DFT results

Calculations on Al<sub>Ga</sub> (4-fold site) in BaAu<sub>2</sub>Ga<sub>2</sub> (P4/nmm, No. 129) (1 out of 16) with GGA-PBEsol yield a substitution energy E<sub>sub</sub> of -0.04 eV.